Simulation summary

La3Pd2Sn4 (space group C2/m) / r²SCAN / electrons per atom (filled shells, Sn 5s) 1.4 / band centre from the Fermi level (filled shells, Sn 5s) -7.36 eV / electrons per atom (filled shells, Sn 5p) 2.7 / band centre from the Fermi level (filled shells, Sn 5p) -2.27 eV
Mg4Ag3Ga5 (space group P-1, triclinic) / r²SCAN / electrons per atom (filled shells, Ag 4d) 9.8 / band centre from the Fermi level (filled shells, Ag 4d) -5.52 eV / electrons per atom (filled shells, Ga 4s) 1.4 / band centre from the Fermi level (filled shells, Ga 4s) -6.27 eV / electrons per atom (filled shells, Ga 4p) 2.7 / band centre from the Fermi level (filled shells, Ga 4p) -3.30 eV
K3Ca2UTe6 (space group C2/m, monoclinic) / r²SCAN+rVV10 / electrons per atom (filled shells, K 3p) 6.0 / band centre from the valence band top (filled shells, K 3p) -13.25 eV / electrons per atom (filled shells, U 6d) 2.6 / electrons per atom (filled shells, U 5f) 2.9 / band centre from the valence band top (filled shells, U 5f) -0.40 eV / electrons per atom (filled shells, Te 5s) 1.8
Ca3Si4 (space group P63/m) / r²SCAN / electrons per atom (filled shells, Si 3p) 3.5 / band centre from the valence band top (filled shells, Si 3p) -2.51 eV
BaSnSiS4 (space group P2_1/m, monoclinic) / r²SCAN+rVV10 / electrons per atom (filled shells, Ba 5p) 6.0 / band centre from the valence band top (filled shells, Ba 5p) -12.58 eV / electrons per atom (filled shells, Sn 5s) 1.9 / band centre from the valence band top (filled shells, Sn 5s) -5.03 eV / electrons per atom (filled shells, Sn 5p) 1.6 / electrons per atom (filled shells, Si 3p) 2.2
C5H10N10O2 (space group P-1) / r²SCAN+rVV10 / electrons per atom (filled shells, N 2p) 3.1 / band centre from the valence band top (filled shells, N 2p) -4.63 eV
CsGdFeO3 (space group P2_1/m, monoclinic) / r²SCAN+U / electrons per atom (filled shells, Cs 5p) 5.9 / band centre from the valence band top (filled shells, Cs 5p) -8.98 eV / electrons per atom (filled shells, Gd 5d) 1.3 / band centre from the valence band top (filled shells, Gd 5d) -3.77 eV / electrons per atom (filled shells, Gd 4f) 7.1 / band centre from the valence band top (filled shells, Gd 4f) -3.70 eV
La3AgAl3Sn2 (space group P-62m, hexagonal) / r²SCAN / electrons per atom (filled shells, Al 3p) 2.1 / band centre from the Fermi level (filled shells, Al 3p) -2.72 eV / electrons per atom (filled shells, Sn 5s) 1.3 / band centre from the Fermi level (filled shells, Sn 5s) -7.43 eV / electrons per atom (filled shells, Sn 5p) 2.7 / band centre from the Fermi level (filled shells, Sn 5p) -2.20 eV
La2MgNi4Si3 (space group P-4m2, tetragonal) / r²SCAN / electrons per atom (filled shells, La 5d) 2.4 / band centre from the Fermi level (filled shells, La 5d) -2.67 eV / electrons per atom (filled shells, La 4f) 0.2 / band centre from the Fermi level (filled shells, La 4f) -1.82 eV / electrons per atom (filled shells, Ni 3d) 8.9 / band centre from the Fermi level (filled shells, Ni 3d) -2.01 eV
PbBi2Se4 (space group R-3m, rhombohedral) / r²SCAN+rVV10 / electrons per atom (filled shells, Se 4p) 4.5 / band centre from the valence band top (filled shells, Se 4p) -2.41 eV
La2Ir4GeAs3 (space group P-4m2) / r²SCAN / electrons per atom (filled shells, As 4p) 3.4 / band centre from the Fermi level (filled shells, As 4p) -4.94 eV
Sc4Pt (space group I4/m) / r²SCAN / electrons per atom (filled shells, Sc 3d) 1.9 / band centre from the Fermi level (filled shells, Sc 3d) -1.46 eV / electrons per atom (filled shells, Pt 5d) 9.0 / band centre from the Fermi level (filled shells, Pt 5d) -4.08 eV
Ti4Ta2NbMo2 (space group P-1, triclinic) / r²SCAN / electrons per atom (filled shells, Ti 3d) 2.8 / band centre from the Fermi level (filled shells, Ti 3d) -1.33 eV / electrons per atom (filled shells, Ta 5d) 4.0 / band centre from the Fermi level (filled shells, Ta 5d) -1.88 eV / electrons per atom (filled shells, Nb 4d) 4.4 / band centre from the Fermi level (filled shells, Nb 4d) -1.63 eV
Sr3LaBi3 (space group P2_13, cubic) / r²SCAN+rVV10 / electrons per atom (filled shells, La 5d) 2.0 / electrons per atom (filled shells, La 4f) 0.2 / band centre from the valence band top (filled shells, La 4f) -1.04 eV / electrons per atom (filled shells, Bi 6s) 1.8 / band centre from the valence band top (filled shells, Bi 6s) -10.10 eV / electrons per atom (filled shells, Bi 6p) 4.5
RuZnSn4 (space group I4/mcm) / r²SCAN / electrons per atom (filled shells, Sn 5p) 2.6 / band centre from the Fermi level (filled shells, Sn 5p) -4.16 eV
VS3 (space group P2_1/m, monoclinic) / r²SCAN+rVV10 / electrons per atom (filled shells, V 3d) 3.7 / band centre from the valence band top (filled shells, V 3d) -2.39 eV / electrons per atom (filled shells, S 3p) 4.3 / band centre from the valence band top (filled shells, S 3p) -4.01 eV